DFT results

[optB86b-vdW] CuSnF8 (space group C2/m) (remark: the magnetic order is undecided): net moment = 0.10 μB/atom
[r²SCAN+D4] As2Te2Se (space group Cm): net moment = 0.00 μB/atom
[DFT-PBE] Hf3Ir3Ge2 (space group Cmcm): net moment = 0.00 μB/atom
[DFT-PBE] MgTiBeB6 (space group P6mm): net moment = 0.00 μB/atom
[DFT (r2SCAN)] Ca2Ag3Al14 (space group R-3m): net moment = 0.00 μB/atom
[HSE06+D3] CaCl2-type PtO2: net moment = 0.00 μB/atom
[DFT (r2SCAN)] Zr2CuAl3 (space group R-3m): net moment = 0.24 μB/atom
[r²SCAN+U] NaCaCr2O6 (space group Pc): net moment = 0.00 μB/atom
[hybrid DFT (HSE06)] Fe3VO6 (space group Pna21): net moment = 0.30 μB/atom
[DFT-PBE] CoNi2P (space group I-4): net moment = 0.00 μB/atom
[DFT (r2SCAN)] Ni3In4Ga (space group R-3m): net moment = 0.00 μB/atom
[r²SCAN+rVV10] Na2PdS2 (space group Cmc21): net moment = 0.00 μB/atom
[r²SCAN+rVV10] Pd3Si4Br22 (space group P-1): net moment = 0.00 μB/atom
[DFT-PBE] CaFeOS (space group P63mc): net moment = 0.00 μB/atom
[DFT (LDA)] LaNi2Ga2 (space group I4/mmm): net moment = 0.00 μB/atom
[DFT (r2SCAN)] Ni2AlSi3 (space group R3m): net moment = 0.00 μB/atom
[DFT-PBE] URh3Be2 (space group P6/mmm): net moment = 0.33 μB/atom
[DFT (r2SCAN)] CeIrBe (space group C2/m): net moment = 0.00 μB/atom
[r²SCAN+rVV10] tetragonal chalcocite (Cu2S): net moment = 0.00 μB/atom
[r²SCAN+rVV10] BiPt2Te3 (space group P-3m1): net moment = 0.00 μB/atom
[r²SCAN+rVV10] CsPb2FeO6 (space group C2/m): net moment = 0.00 μB/atom
[DFT (r2SCAN)] Cs2KPbF5 (space group I4mm): net moment = 0.00 μB/atom
[r²SCAN+rVV10] LiZrSe2 (space group P-3m1): net moment = 0.00 μB/atom
[r²SCAN+U] Li2Ni4TeO8 (space group I4/mmm): net moment = 0.00 μB/atom
[DFT (r2SCAN)] NaAl(CO3)2 (space group R3): net moment = 0.00 μB/atom
[r²SCAN+D4] SbBO3 (space group R3c): net moment = 0.00 μB/atom
[r²SCAN+rVV10] W2Te3Se (space group R3m): net moment = 0.00 μB/atom
[hybrid DFT (HSE06)] alpha-alane (AlH3): net moment = 0.00 μB/atom
[DFT-PBE] CaMgFeH6 (space group P-3m1): net moment = 0.00 μB/atom
[DFT (r2SCAN)] Ti4Fe5Sb4 (space group P-43m): net moment = 0.40 μB/atom
[DFT-PBE] Cs2S (space group P42/mnm): net moment = 0.00 μB/atom
[hybrid DFT (HSE06)] α-MgH2: net moment = 0.00 μB/atom